Calculated properties

| formula | space group | case | functional | remark | energy of formation [eV] |
|---|---|---|---|---|---|
| Ge5S2Se2Te | Cm, #8 | point defect V(Se)^× (site 2 of 2), 30 atoms per supercell, pure elements as reference | HSE06 | doubtful: it includes the strain energy of another functional's geometry | 1.79 |
| Al2SSe2 | I41md, #109 | point defect V(Al)^×, 30 atoms per supercell, pure elements as reference | r2SCAN+D4 | - | 4.06 |
| InZr3N | Cmcm, #63 | point defect V(In)^×, 30 atoms per supercell, pure elements as reference | PET-OMat-S (machine-learned potential) | - | 2.64 |
| AuKSe2 | P4/mbm, #127 | point defect V(Au)^×, 32 atoms per supercell, pure elements as reference | PBEsol | - | 1.51 |
| ZnPt4La | F-43m, #216 | point defect V(La)^×, 24 atoms per supercell, pure elements as reference | GAM | doubtful: it includes the strain energy of another functional's geometry | 5.02 |
| TlRbC2O6 | R-3, #148 | point defect V(Rb)^×, 40 atoms per supercell, pure elements as reference | PET-OMat-S (machine-learned potential) | - | 4.39 |
| PdCsO6I | P312, #149 | point defect V(O)^×, 27 atoms per supercell, pure elements as reference | rev-vdW-DF2 | doubtful: it includes the strain energy of another functional's geometry | 1.81 |
| Sn3Au | C2, #5 | point defect V(Au)^× (site 3 of 3), Sn-rich limit, 32-atom supercell | HSE06 | doubtful: it includes the strain energy of another functional's geometry | 0.73 |
| Sc2GeSe4 | R3m, #160 | point defect V(Sc)^× (site 2 of 2), 28 atoms per supercell, pure elements as reference | r2SCAN+D3(BJ) | - | 4.86 |
| Y4Au3Zn | P4/mmm | neutral Au vacancy (8-fold site), 32-atom cell, from the pure elements | r2SCAN+SOC | doubtful: it includes the strain energy of another functional's geometry | 2.04 |
| Y8InSn5 | I-4 | neutral Y vacancy (site 1 of 2), 28-atom cell, from the pure elements | r2SCAN | - | 2.89 |
| Co8WTa3 | P3m1, #156 | point defect V(Ta)^× (next to 12 Co, 3 Ta and 1 W), 36 atoms per supercell, pure elements as reference | HSE06 | doubtful: it includes the strain energy of another functional's geometry | -11.67 |
| Zr2HfN3 | P-6m2, #187 | point defect Zr(Hf)^×, 48 atoms per supercell, pure elements as reference | r2SCAN | - | -0.06 |
| PbSr3Te4 | Pmmm, #47 | point defect V(Pb)^×, 32 atoms per supercell, pure elements as reference | HSE06 | doubtful: it includes the strain energy of another functional's geometry | 3.17 |
| HgZn5Te6 | P3m1 | neutral Te vacancy (site 4 of 6), 36-atom cell, from the pure elements | r2SCAN | - | 1.53 |
| Mo4W3Ta | Pmmm, #47 | point defect V(Ta)^×, 32 atoms per supercell, pure elements as reference | PET-OMAD-S (machine-learned potential) | - | 4.24 |
| Hf5S8Se2 | P3m1 | neutral Se-on-S antisite (site 8 of 8), 45-atom cell, from the pure elements | HSE06+D3(BJ) | doubtful: it includes the strain energy of another functional's geometry | 0.49 |
| In3Ca4 | R-3, #148 | point defect V(Ca)^× (next to 8 Ca and 6 In), In-rich limit, 28-atom supercell | PET-MAD-S 1.6 (machine-learned potential) | - | -0.59 |
| AlGa4Co | I4/mcm, #140 | point defect Ga(Al)^×, 24 atoms per supercell, pure elements as reference | r2SCAN-L | doubtful: it includes the strain energy of another functional's geometry | 0.24 |
| ZrHf6C3N4 | C2/m, #12 | point defect V(C)^× (site 2 of 2), 42 atoms per supercell, pure elements as reference | LDA | doubtful: it includes the strain energy of another functional's geometry | 1.62 |
| SnCd3Te4 | I-42m, #121 | point defect V(Sn)^×, 32 atoms per supercell, pure elements as reference | HSE06 | doubtful: it includes the strain energy of another functional's geometry | 0.44 |
| Ge2Si | P21, #4 | point defect V(Ge)^× (site 4 of 4), Si-rich limit, 24-atom supercell | MS2 | doubtful: it includes the strain energy of another functional's geometry | 3.00 |
| Hf2Pd2Cu2InGa | P-4m2 | neutral Hf-on-Cu antisite, 32-atom cell, from the pure elements | PET-OMat-S (machine-learned potential) | - | 0.78 |
| NiRh4 | I4/mmm, #139 | point defect C(i)^×, Rh-rich limit, 25-atom supercell | r2SCAN-L | doubtful: it includes the strain energy of another functional's geometry | 0.99 |
| Ti4N2PSb | P-6m2 | neutral Ti-on-Sb antisite, 32-atom cell, from the pure elements | PET-MAD-S 1.6 (machine-learned potential) | - | 0.22 |
| PtGaGe | F-43m | neutral Ge-on-Ga antisite, 24-atom cell, from the pure elements | LDA | doubtful: it includes the strain energy of another functional's geometry | 0.29 |
| VMo3S4Te4 | Imm2, #44 | point defect Te(Mo)^× (3-fold site), 24 atoms per supercell, pure elements as reference | r2SCAN+rVV10 | doubtful: it includes the strain energy of another functional's geometry | 4.72 |
| InTi3N | Cmmm, #65 | point defect N(i)^×, 30 atoms per supercell, pure elements as reference | vdW-DF-C09 | doubtful: it includes the strain energy of another functional's geometry | -2.28 |
| Al3Sc5N8 | P4mm, #99 | point defect V(N)^× (site 5 of 6), 32 atoms per supercell, pure elements as reference | r2SCAN | - | 4.35 |
| FeZnPO5 | P-1, #2 | point defect V(Fe)^× (site 1 of 2), 32 atoms per supercell, pure elements as reference | PBEsol | - | 2.57 |
| Ga2AlP3 | Cm | neutral Al interstitial, 36-atom cell, from the pure elements | AM05 | doubtful: it includes the strain energy of another functional's geometry | 3.57 |
| HfVO4 | P2/c | neutral Hf-on-V antisite, 24-atom cell, from the pure elements | PBEsol | - | -2.61 |